## (010) SrAgBiSe3 surface (P2_1/m, monoclinic), 6.3 Å thick film
HLE17 results
calculated lowest direct bandgap: 1.358 eV

## TaMoS4 (Pc), sheet, 1 layer
r2SCAN+D3(BJ) results
average nearest-neighbour interatomic distance: 2.419 Å
height difference Δz between the highest and lowest atoms: 3.094 Å
a: 5.644 Å
cell length b: 6.529 Å

## TiAl3-type VPt3
vdW-DF-cx results
DOS within ~0.2 eV of EF: 0.906 states/eV per atom
mean carrier speed at the Fermi energy: 3.127 10⁵ m/s
near-EF spin polarization: 27.00 %
max. atomic spin moment ms: 0.500 μ_B
lab value: VPt3 (phase not stated): ordered moment = 1 μB (for V, 1.7 K, atomically ordered)

## HfZrN2O (I4mm, tetragonal)
DFT-LDA results
remark: doubtful: it includes the strain energy of another functional's geometry
mixing energy relative to Hf2N2O and Zr2N2O in the I4/mmm structure: 0.963 meV per atom

## PdNi3 (C2/m, monoclinic)
HSE results
remark: doubtful: it includes the strain energy of another functional's geometry
enthalpy of formation: -0.2 eV atom⁻¹

## (010) HfPdSi surface (P2_1/m, monoclinic), 7.8 Å thick film
GGA-PBEsol results
surface formation energy: 2.5 J m-2

## D019 WCo3, titanium substituting for tungsten, site fraction 1/6
vdW-DF-cx results
remark: doubtful: it includes the strain energy of another functional's geometry
ΔE_sub: -1.0 eV

## Ca3SnSe4 (P4/mmm, tetragonal)
SCAN+rVV10 results
remark: doubtful: it includes the strain energy of another functional's geometry
enthalpy of formation: -1.8 eV atom⁻¹

## ZrIrP (P31m, trigonal), iron substituting for iridium, site fraction 1/9
r²SCAN results
a: 6.405 Å
unit cell dimension c: 3.898 Å
mean dopant-site bond length (CN = 12): 2.755 Å
relative change in mean atomic volume: -0.645 %

## (11-20) ScHfN surface (P3m1, trigonal), 8.0 Å thick film
GGA-PBEsol results
calculated energy gap: 0.0 eV

## Y4SnSiS2 (I-4m2, tetragonal)
PET-OMAD-S (machine-learned potential) results
enthalpy of formation: -1.4 eV atom⁻¹

## Sc3Cu2Ga9 (Immm, orthorhombic)
PET-OMAD-S (machine-learned potential) results
bulk modulus: 87 GPa

## MgRh2Ni (I-4m2), (100) surface, 5.6 Å film
HSE results
remark: doubtful: it includes the strain energy of another functional's geometry
surface formation energy: 2.0 J m-2

## SrPdP (I41md), (100) surface, 8.4 Å film
PET-OMAD-S (machine-learned potential) results
surface formation energy: 0.9 J m-2

## (110) Ti4VGa5 surface (P4/mmm, tetragonal), 3.9 Å thick film
HSE results
net magnetization: 0.6 μ_B/atom

## ScPd3Au3 (R-3, rhombohedral)
v2-sregTM results
DOS within ~0.4 eV of EF: 0.476 states/eV per atom

## Mg3Ga (R-3m, rhombohedral)
HSE results
DOS within ~0.4 eV of EF: 0.322 states/eV per atom

## Y3CuAl3 (P-1, triclinic), germanium substituting for aluminum (next to 2 Al), site fraction 1/12
HSE results
DOS within ~0.4 eV of EF: 0.562 states/eV per atom

## Cd4Zn2S5Te (Cm, monoclinic), neutral cadmium vacancy (site 1 of 4), simulation box of 24 atoms
r2SCANh results
remark: doubtful
net spin magnetization integrated over the cell: 0.500 μ_B
max. atomic spin moment ms: 0.191 μ_B

## La3Bi7, (010)-oriented slab, thickness ≈ 13 Å
GGA-PBEsol results
E_vac − EF: 3.5 eV

## Ni3Cu7 (C2/m), (010) surface, 7.1 Å film
r2SCAN+rVV10 results
remark: doubtful: it includes the strain energy of another functional's geometry
surface formation energy: 2.3 J m-2

## yttrium hexaboride (Pm-3m, cubic), tin substituting for yttrium, site fraction 1/8
HISS results
DOS within ~0.4 eV of EF: 0.108 states/eV per atom

## (010) monoclinic scandium oxyfluoride surface, 5.1 Å thick film
DFT-LDA results
electron affinity χ: 1.4 eV

## Hf2Ta3VC6 (P3m1, trigonal), neutral tantalum vacancy (site 2 of 3), relative to the pure elements, supercell of 48 atoms
TM results
remark: doubtful: it includes the strain energy of another functional's geometry
ΔEf: 5.9 eV